We ran RPBE ΔSCF on r2SCAN+rVV10 geometries on a surface Ir atom (bonded to 9 Ir, and to Cl of the adsorbate; 1.2 Å below the adsorbate-free surface's top heavy atom; one of 3 alike) beside reacted SiMeCl3 (split into CH3Cl2Si (on Ir and O) and Cl (on Ir)) on 0.25 ML O(fcc)/Ir(111)-(2×2) (coverage 0.98 per nm²) (remark: its lab check passed, but had no case like this; other products may be lower) and found that its iridium 4f7/2 electron binding energy below the Fermi level after calibration against a single experimental peak is 60.43 eV and its binding energy offset of the iridium 4f7/2 photoemission peak from the substrate's own peak is -0.38 eV.